DFT results

| Crystal | Symmetry | Case | Theory | Remark | Result |
|---|---|---|---|---|---|
| Tl<sub>4</sub>InBr<sub>5</sub> (100) surface | I4/m, #87 | 10.3 Å thick layer | r2SCAN | - | theoretical E<sub>g</sub>^dir 2.663 eV |
| Y<sub>2</sub>Ge<sub>3</sub>N<sub>4</sub>O<sub>3</sub> | P-42<sub>1</sub>m, #113 | - | r2SCAN | - | theoretical E<sub>g</sub>^dir 3.225 eV |
| Bi5SbS3Te6 | Cm | - | HISS+SOC | doubtful: the gap is so narrow that the bands may be crossed or inverted | theoretical E<sub>g</sub>^dir 0.103 eV |
| N<sub>2</sub>S<sub>3</sub>Cl<sub>2</sub> | P2<sub>1</sub>, #4 | 2D slab, number of layers: 3 | HSE06+D3 | - | theoretical E<sub>g</sub>^dir 2.579 eV; reciprocal of the direction-averaged inverse hole effective mass 1.997 m_e |
| Pb3O4 | Pbam | (100) surface, 17.0 Å film | HSE06 | - | theoretical E<sub>g</sub>^dir 2.560 eV |
| Te<sub>2</sub>Se | R3m, #160 | - | r²SCAN+D4 | - | theoretical E<sub>g</sub>^dir 0.838 eV |
| SrLaCuSe<sub>3</sub> (010) surface | P2<sub>1</sub>/m, #11 | 6.2 Å thick layer | HSE06 | - | theoretical E<sub>g</sub>^dir 2.028 eV |
| Na<sub>2</sub>MgSnSe<sub>4</sub> (100) surface | I-4, #82 | 17.2 Å thick layer | HISS | - | theoretical E<sub>g</sub>^dir 2.838 eV |